Simulation summary

SOGGA predicts that Co on the Mn site in Cu3Au-type MnPt3 (1/8 substitution) (remark: doubtful) has an electronic DOS in a window of about ±0.4 eV centered on the Fermi energy of 0.892 states/eV per atom. r²SCAN predicts that NiHf (P31m) has a density of 12.53 g/cm^3, an average nearest-neighbour interatomic distance of 2.602 Å, a length of lattice vector a of 7.619 Å, a c-axis length of 5.626 Å and an average distance d_avg from Hf to the 7 nearest atoms of 2.713 Å. vdW-DF-cx gives Si on the As site (site 2 of 2) in In6PAs2Sb3 (P3m1) (1/6 substitution) a computed highest occupied to lowest unoccupied eigenvalue gap of 0.000 eV. HSE06 predicts that a neutral Sb-site vacancy (next to 3 Ga and 1 In) in In2Ga3PSb4 (Cm) (30-site supercell) has a computed highest occupied to lowest unoccupied eigenvalue gap of 0.000 eV and a highest spin moment of any atom of 0.080 μ_B.